Calculations on RuF5 adsorbed on Al-terminated RuAl(100) precovered with 11.2 F per nm² (1.07 nm² cell) with rev-vdW-DF2 (remark: the surface itself rearranges; the layer rearranges into a higher form than its reference, and a lower one may exist) yield a smallest bond length between Ru of the adsorbate and Al of the surface of 2.65 Å, a shortest Ru(adsorbate)–Ru(surface) bond length of 3.01 Å, a smallest bond length between F of the adsorbate and Al of the surface of 1.77 Å and a longest intra-adsorbate Ru-F bond length of 2.08 Å.